Computed values

Formula	System	Method	Remark	Lower limit of log10 of the uptake rate on Mo(110) over that on SiO2 (150 °C)	Lower limit of log10 of the uptake rate on Mo(110) over that on SiO2 (250 °C)	Lower limit of log10 of the uptake rate on Mo(110) over that on SiO2 (350 °C)	Upper limit of log10 of the uptake rate on Mo(110) over that on SiO2 (150 °C)	Upper limit of log10 of the uptake rate on Mo(110) over that on SiO2 (250 °C)	Upper limit of log10 of the uptake rate on Mo(110) over that on SiO2 (350 °C)
pair of bare Mo(110) and, as its reference, amorphous SiO2 with 4.1 OH/nm²	initial uptake of HfCl4 after the inhibitor pyridine (100 Pa; a full layer wherever it stays), under 10 Pa of precursor	transition-state theory on r2SCAN+rVV10 (no better than guessing on published processes)	this method missed its lab check on sticking probabilities; first steps on ideal surfaces, not a film's selectivity; one patch of a glass that a learned potential made; the limits are for a further step that takes 1 s or no time; the slab has a lower form; this approach missed its lab check on selectivity	-9.8	-11.2	-11.9	-7.9	-7.2	-6.6